Simulation summary

SrSn$_{0.25}$Ti$_{0.75}$O$_3$/AgNb$_{0.25}$Sb$_{0.75}$O$_3$ heterojunction, (001) orientation, at the in-plane lattice constant of AgTaO$_3$ by a dielectric-dependent hybrid+SOC → valence-band offset (SrSn$_{0.25}$Ti$_{0.75}$O$_3$ minus AgNb$_{0.25}$Sb$_{0.75}$O$_3$) -0.480 eV, theoretical energy gap of SrSn$_{0.25}$Ti$_{0.75}$O$_3$ 3.770 eV, theoretical energy gap of AgNb$_{0.25}$Sb$_{0.75}$O$_3$ 2.214 eV
LaGa$_2$ contact on Si(001) by r²SCAN with HSE06 band edges (remark: this method failed its lab check) → φ$_{Bn}$ 0.32 eV, φ$_{Bp}$ 0.80 eV